- Mn segregated to the coincidence interface between Ru(0001) and Si-terminated 3C-SiC(111), 1 solute per 0.76 nm², 4:3 surface unit cell match, twist angle 30°, SiC strain 1.4% and 1.4%: r²SCAN (remark: not checked against measurements; an idealized interface, with no sites tried inside the SiC) segregation energy from a substitutional site in bulk Ru (negative if bound) (most stable site) -0.54 eV
- copper at the coincidence-site-lattice interface between ruthenium (0001) and titanium (0001), 1.01 nm² of interface per solute atom, supercell with 16:13 surface cells, rotation angle 13.9°, in-plane strains in Ti of 2.2% and 2.2%: RPBE (remark: not checked against measurements; an idealized interface, with no sites tried inside the Ti) segregation energy from a substitutional site in bulk Ru (negative if bound) (most stable site) -0.55 eV
- Cu at the coincidence boundary between Ru (0001) and WC-prototype TaN (0001) terminated by Ta, 1 solute per 1.01 nm², 16:13 surface unit cell match, twist angle 13.9°, TaN strain 2.2% and 2.2%: PBEsol (remark: not checked against measurements; an idealized interface, with no sites tried inside the TaN) segregation energy from a substitutional site in bulk Ru (negative if bound) (most stable site) -0.75 eV
- S at the Ru(0001)/β-Si3N4(0001) coincidence interface, solute occupying the most open Ru site, one per 1.58 nm², surface cells matched 25:3, rotated by 30°, Si3N4 strained 2.6% and 2.6%: r²SCAN (remark: not checked against measurements; an idealized interface, with no sites tried inside the Si3N4) segregation energy from a substitutional site in bulk Ru (negative if bound) -2.18 eV
- Si at the symmetric [1-210] tilt grain boundary with (10-12) boundary plane in hcp Ru, Ru-site substitution at the loosest site, GB area per solute 0.69 nm²: r²SCAN (remark: this method missed its lab check) segregation energy from a substitutional site in bulk Ru (negative if bound) 0.24 eV
- Mo at the Ru/TiN coincidence phase boundary, (0001) plane of Ru against the Ti-terminated (111) plane of TiN, solute occupying the most open Ru site, one per 1.01 nm², surface cells matched 16:13, rotated by 13.9°, TiN strained 0.3% and 0.3%: r²SCAN (remark: not checked against measurements; an idealized interface, with no sites tried inside the TiN) segregation energy from a substitutional site in bulk Ru (negative if bound) 0.28 eV
- Ti at the coincidence interface of Ru(0001) with Al-terminated α-Al2O3(0001), one solute atom per 0.76 nm², matched at 3:1 surface cells, rotated by 30°, Al2O3 strained by -1.6% and -1.6%: r²SCAN (remark: not checked against measurements; an idealized interface, with no sites tried inside the Al2O3; the cell's two interfaces act on each other across the thin layer) segregation energy from a substitutional site in bulk Ru (negative if bound) (most stable site) -0.63 eV
- silicon at the coincidence-lattice interface between Ru(0001) and the O-terminated (0001) face of α-quartz SiO2, energetically preferred interstitial site, solute coverage of one atom per 0.82 nm², surface unit cells matched 13:4, relative rotation 13.9°, -0.9% and -0.9% strain on SiO2: r²SCAN (remark: not checked against measurements; an idealized interface, with no sites tried inside the SiO2; an atom of the other material was displaced) segregation energy from a substitutional site in bulk Ru (negative if bound) -2.63 eV